Calculated properties

ωB97M-V/SMD//B3LYP-D4 predicts that the second intermediate species formed when an aqueous HF<sub>2</sub>⁻ ion breaks the zirconium–oxygen bond of the ZrO<sub>2</sub> model compound Zr(OH)<sub>3</sub>-OZr(OH)<sub>3</sub> (3 further explicit waters, etchant at 1 mol/L, a path on which the metal first binds the new group; at this point: with the bond whole and a new group other than water on the metal) has a Zr-O Wiberg bond order (bond to the leaving group) of 0.76, a net atomic charge of the zirconium centre from intrinsic atomic orbitals of 1.75 e and a leaving O atom charge (IAO) of -0.86 e.
ωB97M-V//ωB97X-D3(BJ) gives the gas-phase dissociation RuCp(CO)2⁻ → RuCp(CO)⁻ + CO (remark: not checked against measurements) an energy of dissociation at 0 K of 2.75 eV.
RPBE on r2SCAN geometries gives the deformation-type intrinsic stacking fault (I2) on (0001) in Ru (elemental ruthenium) (P6<sub>3</sub>/mmc) (remark: not checked against measurements) a fault energy per unit area of 582 mJ/m².
HSE06 gives interstitial-type H defect near the boundary of non-crystalline Al<sub>2</sub>O<sub>3</sub> on non-crystalline InGaZnO<sub>4</sub> (0.5 Å into the amorphous InGaZnO4 from interface 1, bonded to 1 O at charge +1, bonded to 1 Ga + 1 Zn at charge -1) (remark: one site in one model) a net spin polarization N↑ − N↓ in charge state +1 of 0.00 Bohr magnetons, a d<sub>min</sub> of the H atom (bond to O, q = +1) of 0.988 angstrom and an IAO charge of the H atom, charge state +1 of 0.39 e.
r2SCAN predicts that the 10 O atoms (those within 4 Å of the defect) at interstitial H (charge -1; as H on metal; nearest metals Ga at 1.6 Å, Ga at 2.0 Å, Ga at 2.8 Å, Zn at 3.3 Å and In at 3.4 Å) in amorphous InGaZnO<sub>4</sub> with a low mass density of 4.75 g cm⁻³ (remark: not checked against measurements; a learned potential made the glass; usually not the lowest form at this charge; without the cell's charged background, about 0.2 eV higher per unit of positive charge) has an average initial-state O 1s BE shift vs. the same atoms in the defect-free cell of -0.20 eV.
harmonic transition-state theory on rev-vdW-DF2 gives the reaction HCOOH* → COOH* + H* on Ir(211) (remark: this method missed its lab check on barriers; the saddle is mainly another motion than the bond's breaking) a log10(k<sub>f</sub>/s⁻¹) at 200 °C of 11.7, a log10(k<sub>f</sub>/s⁻¹) at 300 °C of 11.8, a log10(k<sub>f</sub>/s⁻¹) at 400 °C of 11.9, a lg(k<sub>rev</sub>/s⁻¹) at 300 °C, site-normalised, unit coverages of 2.6 and a log10 of the fraction of gas-phase collisions with the surface that lead to reaction at 300 °C of 0.0.
r2SCAN+rVV10 gives a 4-atom Sn cluster on Co(0001) (lowest form found, unreacted with the surface) (remark: this method missed its lab check) an average adatom–adatom binding energy per atom of the cluster, isolated-adatom reference (positive = attractive) of 0.10 eV, a detachment energy of one atom to an isolated adatom of 0.16 eV, an average binding energy per atom of the supported cluster, free-atom reference (positive = bound) of 4.33 eV and an E_2 + E_2 − E<sub>N</sub> (adsorbed clusters, N the total number of atoms) of 0.27 eV.
RPBE-D3//r2SCAN+rVV10 predicts that AlCl3 on amorphous SiO2 bearing 4.1 nm⁻² F (coverage 0.69 per nm², intact) (remark: not checked against measurements; one small patch, and a learned potential made the glass; counts from the monomer, though the vapour can be largely dimers; the surface is metastable, as it has a lower form) has an adsorbate binding energy E<sub>b</sub> (more negative = stronger binding) of -0.64 eV.